We ran PET-OMat-S (machine-learned potential) on CoHf3Hg2Y3 in #38 and found that its VRH shear modulus G is 21.25 GPa and its Young's modulus (Voigt–Reuss–Hill average) is 57.62 GPa.